{"compound": "amorphous InGaZnO₄ (a-InGaZnO₄)", "system": "In atom (with a share of the trapped electrons; neighbours O at 2.09, 2.11, 2.18 and 2.39 Å; nearest metal In at 2.68 Å; 4.05 Å from the defect) at interstitial H (charge -1; as a hydroxyl; nearest metals Ga at 2.5 Å, Zn at 2.7 Å, In at 3.0 Å, In at 3.2 Å and Zn at 3.6 Å)", "method": "r²SCAN ΔSCF", "remark": "not checked against measurements; a learned potential made the glass; metals trap two of the electrons, and in HSE06 such forms are almost never as stable as charge +1; includes a lasting rearrangement of the glass; without the cell's charged background, about 0.2 eV higher per unit of positive charge", "In 3d core-level binding energy shift relative to the In average in the defect-free film [eV]": -0.29}
{"compound": "bixbyite In₂O₃", "system": "Be_In, charge -1, on the In site with 6 O at 2.13 to 2.23 Å, atom: In with 6 O at 2.09 to 2.23 Å, 4.1 Å from the defect", "method": "r²SCAN ΔSCF", "remark": "such values missed their lab check, which had only other elements", "In 3d BE shift referenced to the same crystallographic site in the pristine host [eV]": -0.71, "In 3d XPS chemical shift vs. the mean of all indium sites in the defect-free crystal [eV]": -0.75, "initial-state contribution to the In 3d core-level shift relative to the same site in the perfect crystal [eV]": -0.72, "core-hole screening component of the indium 3d XPS chemical shift vs. the same crystallographic site in the defect-free crystal [eV]": 0.01}
{"compound": "amorphous In-Ga-Zn-O (In:Ga:Zn = 4:2:3)", "system": "In atom (with a share of the trapped electrons; neighbours O at 2.17, 2.25, 2.28 and 2.53 Å; nearest metal In at 3.10 Å; 3.25 Å from the defect) at an O vacancy (charge 0; the missing O was bonded to 2 In and 2 Zn; nearest metals In at 2.1 Å, Zn at 2.1 Å, Zn at 2.6 Å, In at 3.2 Å and In at 3.5 Å)", "method": "r²SCAN ΔSCF", "remark": "not checked against measurements; a learned potential made the glass; it may ionize in a larger cell; includes a lasting rearrangement of the glass", "In 3d core-level binding energy shift relative to the In average in the defect-free film [eV]": -0.28}